α-cristobalite SiO2(101) with 4.9 single silanols per nm², reaction O-Fe(C5H5)* + NH3 → O-Fe(NH2)* + CpH (co-reactant's ligand exchange; following O-H* + FeCp2 → O-Fe(C5H5)* + CpH; the grafted Fe is bonded to one O and one OH of the surface), 1.63 nm² cell by RPBE//r2SCAN+rVV10 (remark: r2SCAN+rVV10 missed its lab check on barriers; a lower path may exist) => Ea from the adsorbed state 1.36 eV, saddle-point energy relative to the separated reactants 0.91 eV, reverse barrier from the adsorbed products 0.92 eV, overall kinetic barrier for reaction and desorption (largest cumulative climb between any state and a later one) 1.36 eV
amorphous Ta₂O₅ surface with 4.7 OH nm⁻², etch step *Ta + *OH + HCl(g) → *Ta-Cl + H2O(g) (HCl turning OH into H2O), 1.27 nm² cell by rev-vdW-DF2//r2SCAN+rVV10 (remark: not checked against measurements; a barrierless path may exist; a better way to the gas may need less; a higher saddle may lie on the way; one patch of a glass that a learned potential made; the saddle covers only a later part of the step; the surface is metastable, as it has a lower form) => overall barrier height with desorption, max(Ej − Ei) for state j after state i 1.49 eV
reaction AlH3(N(CH3)3)* → AlH3* + N(CH3)3* on Al-terminated γ-TiAl(110) precovered with 3.7 CH3CH(CH3)O per nm², 1.37 nm² cell by harmonic transition-state theory on optB88-vdW//rev-vdW-DF2 (remark: the same calculation in rev-vdW-DF2 missed its lab check on clean surfaces' barriers; the layer rearranges into a higher form than its reference, and a lower one may exist; the search may have missed a lower arrangement of the layer; the barrier may be far too high, as the top wasn't joined to the reactant; no saddle, as the path falls straight to the products; may be too fast, as any rise to the separated fragments isn't counted) => base-10 logarithm of the reaction probability per incident gas molecule at 300 °C, if not blocked by the layer -5.4
*RuH(PF₃) → *Ru(PF₃) + *H on the Al/Ru-terminated RuAl(110) facet by harmonic transition-state theory on optB88-vdW//rev-vdW-DF2 (remark: the same calculation in rev-vdW-DF2 missed its lab check on barriers; the barrier may be far too high, as the path may not begin at the reactant's lowest pose) => log10 kb (s⁻¹ per site, unit coverages) at 300 °C 11.3
Ga–N bond cleavage in Ga(OH)F(H₂O)-NHGa(OH)₂(H₂O) (a cluster model of GaN) by HF₂⁻ in aqueous solution, 3 further explicit waters, etchant at 1 mol/L, a path on which the metal first binds the new group by ωB97M-V/SMD//B3LYP-D4 (remark: this method missed its lab check; includes the metal's uptake of water; the metal may hold too few waters; forms with a further bridge, which can be much lower, were left out) => electronic energy of the post-reaction complex with respect to the separated reactants -135.5 kJ mol⁻¹
F–Si(100)(2×1) with one Si–F bond per dimer atom, C atom (in C6H15O3Si; bonded to 3 H and C; one of 3 alike) of reacted Si(OEt)4 (split into C6H15FO3Si (with F from the slab, with no bond to the surface) and C2H5O (on Si)), coverage 0.85 per nm² by r2SCAN+rVV10 (remark: other products may be lower) => d_C-H 1.09 angstrom, interatomic distance between bonded C atoms 1.51 angstrom, z coordinate relative to the highest non-hydrogen atom of the slab without adsorbate 2.3 angstrom
OsSi (osmium silicide) (Pm3̄m), freestanding (111) thin film (t = 0.76 nm), 9 atomic layers, both faces Si-terminated, 300 K, current along [1-21] by RPBE on rescaled r2SCAN geometries (remark: not checked against measurements) => width-normalized ballistic conductance 6.68 G₀/nm, ballistic Landauer conductance per cross-sectional area G/A 0.671 ×10¹⁵ S/m², ballistic conductance per area normalized to the bulk value 1.38, ratio of electrical conductivity to that of the bulk for a common constant relaxation time 0.682
TiAl₃ intermetallic (I4/mmm), vacancy-mediated migration of antimony, on Al's site, paired with a vacancy of Al by r²SCAN (remark: not checked against measurements; an upper bound; activation energies built on it missed their lab check) => Em in the (001) plane 1.10 eV, upper-bound activation energy for migration in three dimensions 1.84 eV, highest saddle-point energy for solute jumps, relative to the most stable solute–vacancy pair 0.95 eV